Relaxed structures from a DFT study of these cases:
- MoO2Cl2 adsorbed on bare Rh(111)
- the reaction MoO2Cl2 → MoO2Cl* + Cl* on bare Rh(111)
- the reaction MoO2Cl2 → MoOCl2* + O* on bare Rh(111)

They can include metastable forms and reference structures, such as a clean host or a free molecule. Learned potentials proposed many of the starting structures, and made any amorphous part.

A slab (Cl2MoO2Rh64, net moment 1.7 μB), relaxed in r2SCAN+rVV10 with the first 32 atoms held:
69
Lattice="10.7142 0 0 -5.3571 9.2788 0 0 0 25" pbc="T T F"
Rh 0 1.546 6
Rh 2.679 1.546 6
Rh 5.357 1.546 6
Rh 8.036 1.546 6
Rh -1.339 3.866 6
Rh 1.339 3.866 6
Rh 4.018 3.866 6
Rh 6.696 3.866 6
Rh -2.679 6.186 6
Rh 0 6.186 6
Rh 2.679 6.186 6
Rh 5.357 6.186 6
Rh -4.018 8.506 6
Rh -1.339 8.506 6
Rh 1.339 8.506 6
Rh 4.018 8.506 6
Rh 1.339 0.773 8.187
Rh 4.018 0.773 8.187
Rh 6.696 0.773 8.187
Rh 9.375 0.773 8.187
Rh 0 3.093 8.187
Rh 2.679 3.093 8.187
Rh 5.357 3.093 8.187
Rh 8.036 3.093 8.187
Rh -1.339 5.413 8.187
Rh 1.339 5.413 8.187
Rh 4.018 5.413 8.187
Rh 6.696 5.413 8.187
Rh -2.679 7.732 8.187
Rh 0 7.732 8.187
Rh 2.679 7.732 8.187
Rh 5.357 7.732 8.187
Rh 0 0 10.33
Rh 5.358 0.002 10.339
Rh 8.036 0.008 10.331
Rh -1.34 2.329 10.349
Rh 4.023 2.322 10.332
Rh 2.68 4.636 10.335
Rh 5.367 4.642 10.329
Rh -1.347 6.95 10.349
Rh -4.016 6.956 10.341
Rh 1.334 6.958 10.333
Rh -2.679 9.277 10.33
Rh 1.324 2.312 10.361
Rh 6.721 2.317 10.36
Rh -2.677 4.648 10.376
Rh -0.017 4.635 10.36
Rh 4.023 6.97 10.359
Rh 0.048 1.549 12.519
Rh 5.344 1.55 12.5
Rh 7.999 1.536 12.518
Rh 2.697 1.556 12.49
Rh 1.368 3.874 12.492
Rh 4.018 3.865 12.499
Rh 0.023 6.198 12.487
Rh 2.674 6.176 12.49
Rh 5.331 6.179 12.486
Rh -4.001 8.52 12.479
Rh -1.324 8.529 12.486
Rh 1.314 8.49 12.489
Rh 4.013 8.457 12.514
Rh -1.279 3.876 12.57
Rh 6.647 3.852 12.558
Rh -2.683 6.257 12.592
Cl 9.399 0.682 14.358
O -1.433 3.746 14.647
Mo 7.62 4.353 14.709
Cl -2.897 6.66 15.038
O 6.672 3.595 15.883

A slab (Cl2MoO2Rh64, net moment 1.8 μB), relaxed in r2SCAN+rVV10 with the first 32 atoms held:
69
Lattice="10.7142 0 0 -5.3571 9.2788 0 0 0 25" pbc="T T F"
Rh 0 1.546 6
Rh 2.679 1.546 6
Rh 5.357 1.546 6
Rh 8.036 1.546 6
Rh -1.339 3.866 6
Rh 1.339 3.866 6
Rh 4.018 3.866 6
Rh 6.696 3.866 6
Rh -2.679 6.186 6
Rh 0 6.186 6
Rh 2.679 6.186 6
Rh 5.357 6.186 6
Rh -4.018 8.506 6
Rh -1.339 8.506 6
Rh 1.339 8.506 6
Rh 4.018 8.506 6
Rh 1.339 0.773 8.187
Rh 4.018 0.773 8.187
Rh 6.696 0.773 8.187
Rh 9.375 0.773 8.187
Rh 0 3.093 8.187
Rh 2.679 3.093 8.187
Rh 5.357 3.093 8.187
Rh 8.036 3.093 8.187
Rh -1.339 5.413 8.187
Rh 1.339 5.413 8.187
Rh 4.018 5.413 8.187
Rh 6.696 5.413 8.187
Rh -2.679 7.732 8.187
Rh 0 7.732 8.187
Rh 2.679 7.732 8.187
Rh 5.357 7.732 8.187
Rh 2.679 0.002 10.334
Rh 5.353 0.007 10.332
Rh 8.034 0.001 10.335
Rh 4.022 2.326 10.334
Rh 9.373 2.321 10.326
Rh 0.002 4.636 10.334
Rh 2.687 4.642 10.328
Rh 8.024 4.638 10.346
Rh 1.348 6.955 10.335
Rh 4.024 6.953 10.343
Rh -5.355 9.278 10.332
Rh 1.361 2.313 10.364
Rh 6.674 2.319 10.376
Rh 5.363 4.638 10.373
Rh 6.683 6.95 10.362
Rh -1.345 6.975 10.36
Rh 5.384 1.536 12.522
Rh 8.06 1.529 12.485
Rh -0.004 1.554 12.491
Rh 2.644 1.567 12.533
Rh -1.312 3.867 12.483
Rh 1.333 3.875 12.499
Rh 3.983 3.867 12.546
Rh -2.659 6.187 12.485
Rh 0.006 6.174 12.491
Rh 2.654 6.193 12.487
Rh -4.032 8.515 12.487
Rh -1.334 8.456 12.52
Rh 1.366 8.486 12.487
Rh 4.01 8.531 12.487
Rh 6.758 3.842 12.605
Rh 5.367 6.26 12.564
Cl 4.011 0.711 14.375
O 5.021 6.241 14.633
Mo 4.864 4.477 14.701
Cl 7.011 3.611 15.047
O 3.752 3.952 15.859

A slab (Cl2MoO2Rh64, net moment 1.2 μB), relaxed in r2SCAN+rVV10 with the first 32 atoms held:
69
Lattice="10.7142 0 0 -5.3571 9.2788 0 0 0 25" pbc="T T F"
Rh 0 1.546 6
Rh 2.679 1.546 6
Rh 5.357 1.546 6
Rh 8.036 1.546 6
Rh -1.339 3.866 6
Rh 1.339 3.866 6
Rh 4.018 3.866 6
Rh 6.696 3.866 6
Rh -2.679 6.186 6
Rh 0 6.186 6
Rh 2.679 6.186 6
Rh 5.357 6.186 6
Rh -4.018 8.506 6
Rh -1.339 8.506 6
Rh 1.339 8.506 6
Rh 4.018 8.506 6
Rh 1.339 0.773 8.187
Rh 4.018 0.773 8.187
Rh 6.696 0.773 8.187
Rh 9.375 0.773 8.187
Rh 0 3.093 8.187
Rh 2.679 3.093 8.187
Rh 5.357 3.093 8.187
Rh 8.036 3.093 8.187
Rh -1.339 5.413 8.187
Rh 1.339 5.413 8.187
Rh 4.018 5.413 8.187
Rh 6.696 5.413 8.187
Rh -2.679 7.732 8.187
Rh 0 7.732 8.187
Rh 2.679 7.732 8.187
Rh 5.357 7.732 8.187
Rh -1.332 2.318 10.339
Rh 1.343 2.314 10.332
Rh 4.015 2.312 10.332
Rh 6.695 2.32 10.331
Rh -0.003 4.644 10.333
Rh 2.68 4.639 10.33
Rh 5.362 4.646 10.332
Rh -2.679 4.65 10.348
Rh 1.334 6.959 10.333
Rh 4.025 6.958 10.333
Rh -5.353 9.277 10.336
Rh -0.009 9.274 10.348
Rh 2.683 9.272 10.339
Rh -4.01 6.972 10.375
Rh -1.347 6.963 10.362
Rh -2.685 9.265 10.376
Rh 8.031 1.548 12.491
Rh -0.006 1.565 12.49
Rh 2.692 1.588 12.488
Rh 5.369 1.562 12.487
Rh -1.33 3.849 12.487
Rh 6.69 3.848 12.487
Rh 1.345 3.869 12.491
Rh 4.018 3.866 12.489
Rh 0.033 6.166 12.483
Rh 2.679 6.18 12.491
Rh 5.328 6.153 12.488
Rh 1.358 8.506 12.487
Rh 3.998 8.502 12.489
Rh -2.676 6.13 12.588
Rh -4.044 8.521 12.632
Rh -1.29 8.53 12.59
O -2.563 5.999 14.661
O -1.104 8.498 14.658
Mo -2.697 7.751 14.789
Cl -4.837 8.978 14.823
Cl -2.861 7.862 17.093

A slab (Cl2MoO2Rh64, net moment 1.4 μB), relaxed in r2SCAN+rVV10 with the first 32 atoms held:
69
Lattice="10.7142 0 0 -5.3571 9.2788 0 0 0 25" pbc="T T F"
Rh 0 1.546 6
Rh 2.679 1.546 6
Rh 5.357 1.546 6
Rh 8.036 1.546 6
Rh -1.339 3.866 6
Rh 1.339 3.866 6
Rh 4.018 3.866 6
Rh 6.696 3.866 6
Rh -2.679 6.186 6
Rh 0 6.186 6
Rh 2.679 6.186 6
Rh 5.357 6.186 6
Rh -4.018 8.506 6
Rh -1.339 8.506 6
Rh 1.339 8.506 6
Rh 4.018 8.506 6
Rh 1.339 0.773 8.187
Rh 4.018 0.773 8.187
Rh 6.696 0.773 8.187
Rh 9.375 0.773 8.187
Rh 0 3.093 8.187
Rh 2.679 3.093 8.187
Rh 5.357 3.093 8.187
Rh 8.036 3.093 8.187
Rh -1.339 5.413 8.187
Rh 1.339 5.413 8.187
Rh 4.018 5.413 8.187
Rh 6.696 5.413 8.187
Rh -2.679 7.732 8.187
Rh 0 7.732 8.187
Rh 2.679 7.732 8.187
Rh 5.357 7.732 8.187
Rh 2.687 0.003 10.339
Rh 1.349 2.323 10.344
Rh 6.693 2.32 10.335
Rh 9.371 2.322 10.333
Rh -2.682 4.645 10.336
Rh 2.684 4.642 10.346
Rh 5.354 4.634 10.332
Rh -0.002 4.652 10.348
Rh -4.014 6.966 10.335
Rh -1.329 6.95 10.341
Rh 1.337 6.964 10.323
Rh 4.01 6.953 10.346
Rh 2.663 9.276 10.346
Rh 5.357 9.276 10.331
Rh 5.364 0.003 10.369
Rh 4.021 2.303 10.381
Rh -0.026 1.555 12.481
Rh 8.052 1.559 12.484
Rh -1.35 3.868 12.493
Rh 1.324 3.856 12.477
Rh 4.023 3.885 12.489
Rh 6.704 3.882 12.483
Rh -2.686 6.183 12.494
Rh -0.018 6.182 12.541
Rh 2.698 6.177 12.535
Rh 5.365 6.182 12.491
Rh -4.044 8.489 12.491
Rh -1.367 8.484 12.549
Rh 1.359 8.502 12.538
Rh 4.041 8.52 12.479
Rh 2.617 1.576 12.561
Rh 5.39 1.577 12.607
Cl 1.379 6.909 14.419
O 2.467 1.242 14.635
Mo 3.914 0.225 14.72
Cl 5.743 1.649 15.053
O -1.555 8.276 15.875

A slab (Cl2MoO2Rh64, net moment 1.5 μB), relaxed in r2SCAN+rVV10 with the first 32 atoms held:
69
Lattice="10.7142 0 0 -5.3571 9.2788 0 0 0 25" pbc="T T F"
Rh 0 1.546 6
Rh 2.679 1.546 6
Rh 5.357 1.546 6
Rh 8.036 1.546 6
Rh -1.339 3.866 6
Rh 1.339 3.866 6
Rh 4.018 3.866 6
Rh 6.696 3.866 6
Rh -2.679 6.186 6
Rh 0 6.186 6
Rh 2.679 6.186 6
Rh 5.357 6.186 6
Rh -4.018 8.506 6
Rh -1.339 8.506 6
Rh 1.339 8.506 6
Rh 4.018 8.506 6
Rh 1.339 0.773 8.187
Rh 4.018 0.773 8.187
Rh 6.696 0.773 8.187
Rh 9.375 0.773 8.187
Rh 0 3.093 8.187
Rh 2.679 3.093 8.187
Rh 5.357 3.093 8.187
Rh 8.036 3.093 8.187
Rh -1.339 5.413 8.187
Rh 1.339 5.413 8.187
Rh 4.018 5.413 8.187
Rh 6.696 5.413 8.187
Rh -2.679 7.732 8.187
Rh 0 7.732 8.187
Rh 2.679 7.732 8.187
Rh 5.357 7.732 8.187
Rh 2.686 0.001 10.324
Rh -1.329 2.314 10.336
Rh 4.016 2.316 10.344
Rh 6.692 2.318 10.342
Rh -2.675 4.636 10.323
Rh 0.004 4.638 10.339
Rh 2.684 4.636 10.339
Rh 5.358 4.643 10.345
Rh -4.017 6.969 10.331
Rh 1.34 6.953 10.342
Rh -0.002 9.268 10.335
Rh 2.685 9.265 10.339
Rh 5.356 9.277 10.328
Rh 1.358 2.305 10.367
Rh 4.042 6.946 10.372
Rh -1.359 6.965 10.405
Rh 8.044 1.534 12.494
Rh -0.018 1.554 12.497
Rh 5.39 1.553 12.481
Rh 6.703 3.816 12.479
Rh -1.329 3.852 12.489
Rh 1.338 3.875 12.497
Rh 4.011 3.87 12.493
Rh -2.679 6.149 12.522
Rh 0.013 6.173 12.509
Rh 2.684 6.182 12.501
Rh -4.019 8.545 12.531
Rh 1.35 8.497 12.494
Rh 4.007 8.516 12.501
Rh 2.66 1.554 12.556
Rh 5.357 6.191 12.571
Rh -1.324 8.495 12.551
O 6.693 6.011 14.202
Cl 3.29 0.591 14.643
Mo -3.633 7.737 14.789
O 5.803 8.306 15.712
Cl -1.834 7.065 16.076

A slab (Cl2MoO2Rh64, net moment 1.4 μB), relaxed in r2SCAN+rVV10 with the first 32 atoms held:
69
Lattice="10.7142 0 0 -5.3571 9.2788 0 0 0 25" pbc="T T F"
Rh 0 1.546 6
Rh 2.679 1.546 6
Rh 5.357 1.546 6
Rh 8.036 1.546 6
Rh -1.339 3.866 6
Rh 1.339 3.866 6
Rh 4.018 3.866 6
Rh 6.696 3.866 6
Rh -2.679 6.186 6
Rh 0 6.186 6
Rh 2.679 6.186 6
Rh 5.357 6.186 6
Rh -4.018 8.506 6
Rh -1.339 8.506 6
Rh 1.339 8.506 6
Rh 4.018 8.506 6
Rh 1.339 0.773 8.187
Rh 4.018 0.773 8.187
Rh 6.696 0.773 8.187
Rh 9.375 0.773 8.187
Rh 0 3.093 8.187
Rh 2.679 3.093 8.187
Rh 5.357 3.093 8.187
Rh 8.036 3.093 8.187
Rh -1.339 5.413 8.187
Rh 1.339 5.413 8.187
Rh 4.018 5.413 8.187
Rh 6.696 5.413 8.187
Rh -2.679 7.732 8.187
Rh 0 7.732 8.187
Rh 2.679 7.732 8.187
Rh 5.357 7.732 8.187
Rh 2.674 0.003 10.332
Rh 5.366 0.005 10.343
Rh 1.337 2.325 10.336
Rh 4.016 2.333 10.348
Rh 6.701 2.324 10.344
Rh 9.372 2.315 10.333
Rh 0.003 4.645 10.335
Rh 2.687 4.631 10.344
Rh 5.355 4.644 10.324
Rh 8.028 4.634 10.346
Rh -1.341 6.957 10.33
Rh 1.343 6.96 10.338
Rh 6.682 6.957 10.346
Rh 4.022 6.955 10.363
Rh 2.677 9.266 10.369
Rh 5.342 9.274 10.355
Rh 2.67 1.55 12.492
Rh 5.344 1.536 12.476
Rh 0.011 1.563 12.493
Rh 8.047 1.566 12.487
Rh -1.328 3.862 12.491
Rh 1.333 3.867 12.497
Rh 3.999 3.87 12.541
Rh 6.719 3.855 12.534
Rh -2.652 6.201 12.479
Rh -0.029 6.17 12.492
Rh 5.383 6.184 12.533
Rh -3.996 8.521 12.488
Rh -1.362 8.514 12.482
Rh 2.65 6.161 12.555
Rh 1.277 8.541 12.564
Rh 4.076 8.542 12.577
Cl 5.422 4.588 14.414
Mo 2.6 7.313 14.659
O 4.054 8.295 14.684
O 1.21 8.393 14.662
Cl 2.469 5.753 16.294

A slab (Cl2MoO2Rh64, net moment 1.7 μB), relaxed in r2SCAN+rVV10 with the first 32 atoms held:
69
Lattice="10.7142 0 0 -5.3571 9.2788 0 0 0 25" pbc="T T F"
Rh 0 1.546 6
Rh 2.679 1.546 6
Rh 5.357 1.546 6
Rh 8.036 1.546 6
Rh -1.339 3.866 6
Rh 1.339 3.866 6
Rh 4.018 3.866 6
Rh 6.696 3.866 6
Rh -2.679 6.186 6
Rh 0 6.186 6
Rh 2.679 6.186 6
Rh 5.357 6.186 6
Rh -4.018 8.506 6
Rh -1.339 8.506 6
Rh 1.339 8.506 6
Rh 4.018 8.506 6
Rh 1.339 0.773 8.187
Rh 4.018 0.773 8.187
Rh 6.696 0.773 8.187
Rh 9.375 0.773 8.187
Rh 0 3.093 8.187
Rh 2.679 3.093 8.187
Rh 5.357 3.093 8.187
Rh 8.036 3.093 8.187
Rh -1.339 5.413 8.187
Rh 1.339 5.413 8.187
Rh 4.018 5.413 8.187
Rh 6.696 5.413 8.187
Rh -2.679 7.732 8.187
Rh 0 7.732 8.187
Rh 2.679 7.732 8.187
Rh 5.357 7.732 8.187
Rh 0.002 0.002 10.332
Rh -1.341 2.326 10.337
Rh 1.342 2.325 10.336
Rh 4.02 2.317 10.335
Rh -2.678 4.646 10.334
Rh -0.002 4.636 10.329
Rh 2.677 4.646 10.336
Rh 5.359 4.641 10.334
Rh -4.014 6.958 10.334
Rh 1.337 6.96 10.342
Rh 2.666 9.275 10.348
Rh 6.693 2.334 10.362
Rh -1.351 6.95 10.375
Rh 4.03 6.95 10.365
Rh -2.669 9.274 10.352
Rh 0.001 9.265 10.366
Rh -0.001 1.556 12.493
Rh 2.668 1.563 12.492
Rh 5.352 1.562 12.489
Rh 8.051 1.553 12.49
Rh 3.989 3.848 12.49
Rh 6.694 3.822 12.526
Rh -1.309 3.853 12.494
Rh 1.337 3.87 12.498
Rh -2.674 6.188 12.516
Rh 2.695 6.168 12.495
Rh 5.322 6.205 12.525
Rh -4.04 8.546 12.486
Rh 4.033 8.525 12.486
Rh 0.011 6.146 12.563
Rh -1.39 8.545 12.569
Rh 1.397 8.537 12.567
Cl 6.683 5.407 14.374
Mo -0.001 7.274 14.666
O -1.415 8.322 14.666
O 1.431 8.29 14.676
Cl -0.03 5.702 16.293

A slab (Cl2MoO2Rh64, net moment 2.2 μB), relaxed in r2SCAN+rVV10 with the first 32 atoms held:
69
Lattice="10.7142 0 0 -5.3571 9.2788 0 0 0 25" pbc="T T F"
Rh 0 1.546 6
Rh 2.679 1.546 6
Rh 5.357 1.546 6
Rh 8.036 1.546 6
Rh -1.339 3.866 6
Rh 1.339 3.866 6
Rh 4.018 3.866 6
Rh 6.696 3.866 6
Rh -2.679 6.186 6
Rh 0 6.186 6
Rh 2.679 6.186 6
Rh 5.357 6.186 6
Rh -4.018 8.506 6
Rh -1.339 8.506 6
Rh 1.339 8.506 6
Rh 4.018 8.506 6
Rh 1.339 0.773 8.187
Rh 4.018 0.773 8.187
Rh 6.696 0.773 8.187
Rh 9.375 0.773 8.187
Rh 0 3.093 8.187
Rh 2.679 3.093 8.187
Rh 5.357 3.093 8.187
Rh 8.036 3.093 8.187
Rh -1.339 5.413 8.187
Rh 1.339 5.413 8.187
Rh 4.018 5.413 8.187
Rh 6.696 5.413 8.187
Rh -2.679 7.732 8.187
Rh 0 7.732 8.187
Rh 2.679 7.732 8.187
Rh 5.357 7.732 8.187
Rh 2.677 0.001 10.311
Rh -1.331 2.316 10.33
Rh 1.351 2.32 10.349
Rh 6.694 2.316 10.324
Rh -2.678 4.642 10.33
Rh 5.357 4.646 10.333
Rh 0.001 4.652 10.318
Rh -4.02 6.968 10.347
Rh -1.335 6.966 10.348
Rh 1.348 6.951 10.349
Rh 2.68 9.272 10.339
Rh 0.012 0.003 10.355
Rh 5.346 0.005 10.351
Rh 4.006 2.316 10.362
Rh 2.695 4.633 10.362
Rh 4.004 6.947 10.366
Rh 5.412 1.542 12.493
Rh 8.044 1.54 12.491
Rh -0.048 1.556 12.501
Rh -1.346 3.865 12.489
Rh 1.28 3.853 12.507
Rh 6.731 3.872 12.478
Rh -2.673 6.147 12.485
Rh -0.015 6.193 12.491
Rh 5.376 6.204 12.491
Rh 1.332 8.509 12.491
Rh 4.027 8.506 12.498
Rh 4.083 3.842 12.557
Rh 2.672 6.2 12.595
Rh -4.037 8.498 12.58
Rh -1.322 8.5 12.575
Rh 2.673 1.588 12.664
O -2.676 9.227 13.8
Mo 2.229 3.479 14.663
Cl 4.626 3.437 14.919
Cl 2.303 5.884 14.984
O 1.266 2.585 15.698

A slab (Cl2MoO2Rh64, net moment 2.1 μB), relaxed in r2SCAN+rVV10 with the first 32 atoms held:
69
Lattice="10.7142 0 0 -5.3571 9.2788 0 0 0 25" pbc="T T F"
Rh 0 1.546 6
Rh 2.679 1.546 6
Rh 5.357 1.546 6
Rh 8.036 1.546 6
Rh -1.339 3.866 6
Rh 1.339 3.866 6
Rh 4.018 3.866 6
Rh 6.696 3.866 6
Rh -2.679 6.186 6
Rh 0 6.186 6
Rh 2.679 6.186 6
Rh 5.357 6.186 6
Rh -4.018 8.506 6
Rh -1.339 8.506 6
Rh 1.339 8.506 6
Rh 4.018 8.506 6
Rh 1.339 0.773 8.187
Rh 4.018 0.773 8.187
Rh 6.696 0.773 8.187
Rh 9.375 0.773 8.187
Rh 0 3.093 8.187
Rh 2.679 3.093 8.187
Rh 5.357 3.093 8.187
Rh 8.036 3.093 8.187
Rh -1.339 5.413 8.187
Rh 1.339 5.413 8.187
Rh 4.018 5.413 8.187
Rh 6.696 5.413 8.187
Rh -2.679 7.732 8.187
Rh 0 7.732 8.187
Rh 2.679 7.732 8.187
Rh 5.357 7.732 8.187
Rh 2.677 0 10.311
Rh -1.331 2.316 10.33
Rh 1.35 2.32 10.349
Rh 6.694 2.316 10.325
Rh -2.678 4.641 10.33
Rh 5.357 4.646 10.333
Rh 0 4.652 10.317
Rh -4.02 6.968 10.348
Rh -1.335 6.966 10.348
Rh 1.348 6.951 10.349
Rh 2.68 9.272 10.339
Rh 0.011 0.003 10.355
Rh 5.347 0.005 10.351
Rh 4.005 2.316 10.362
Rh 2.695 4.633 10.362
Rh 4.004 6.947 10.366
Rh 5.41 1.542 12.493
Rh 8.044 1.539 12.491
Rh -0.049 1.555 12.502
Rh -1.346 3.866 12.489
Rh 1.278 3.853 12.507
Rh 6.731 3.872 12.477
Rh -2.673 6.147 12.485
Rh -0.016 6.194 12.49
Rh 5.377 6.204 12.491
Rh 1.332 8.51 12.491
Rh 4.027 8.506 12.498
Rh 4.083 3.843 12.556
Rh 2.672 6.201 12.596
Rh -4.036 8.499 12.58
Rh -1.322 8.5 12.574
Rh 2.672 1.588 12.662
O -2.676 9.228 13.8
Mo 2.224 3.484 14.661
Cl 4.621 3.432 14.917
Cl 2.303 5.886 14.985
O 1.251 2.593 15.69

A slab (Cl2MoO2Rh64, net moment 1.4 μB), relaxed in r2SCAN+rVV10 with the first 32 atoms held:
69
Lattice="10.7142 0 0 -5.3571 9.2788 0 0 0 25" pbc="T T F"
Rh 0 1.546 6
Rh 2.679 1.546 6
Rh 5.357 1.546 6
Rh 8.036 1.546 6
Rh -1.339 3.866 6
Rh 1.339 3.866 6
Rh 4.018 3.866 6
Rh 6.696 3.866 6
Rh -2.679 6.186 6
Rh 0 6.186 6
Rh 2.679 6.186 6
Rh 5.357 6.186 6
Rh -4.018 8.506 6
Rh -1.339 8.506 6
Rh 1.339 8.506 6
Rh 4.018 8.506 6
Rh 1.339 0.773 8.187
Rh 4.018 0.773 8.187
Rh 6.696 0.773 8.187
Rh 9.375 0.773 8.187
Rh 0 3.093 8.187
Rh 2.679 3.093 8.187
Rh 5.357 3.093 8.187
Rh 8.036 3.093 8.187
Rh -1.339 5.413 8.187
Rh 1.339 5.413 8.187
Rh 4.018 5.413 8.187
Rh 6.696 5.413 8.187
Rh -2.679 7.732 8.187
Rh 0 7.732 8.187
Rh 2.679 7.732 8.187
Rh 5.357 7.732 8.187
Rh -0.003 0.006 10.336
Rh 2.677 0.013 10.348
Rh 5.362 0.004 10.345
Rh -1.336 2.325 10.334
Rh 1.349 2.311 10.344
Rh 4.016 2.324 10.324
Rh 6.689 2.314 10.346
Rh 0.004 4.64 10.338
Rh 5.344 4.637 10.346
Rh 8.035 4.637 10.331
Rh -1.33 6.963 10.343
Rh 6.692 6.962 10.332
Rh 2.676 9.275 10.334
Rh 2.683 4.636 10.362
Rh 1.338 6.947 10.369
Rh 4.003 6.954 10.355
Rh -0.006 1.547 12.498
Rh 5.379 1.535 12.535
Rh 8.047 1.543 12.491
Rh 2.661 1.55 12.541
Rh -1.369 3.85 12.492
Rh 4.044 3.863 12.532
Rh 6.723 3.881 12.479
Rh -2.702 6.194 12.482
Rh 5.379 6.201 12.488
Rh -4.026 8.509 12.492
Rh -1.352 8.496 12.476
Rh 1.351 8.526 12.487
Rh 4.029 8.522 12.493
Rh 1.311 3.842 12.552
Rh -0.061 6.221 12.566
Rh 2.737 6.222 12.578
Cl 4.077 2.274 14.417
Mo 1.258 4.997 14.657
O 2.716 5.973 14.687
O -0.13 6.082 14.662
Cl 1.111 3.431 16.284
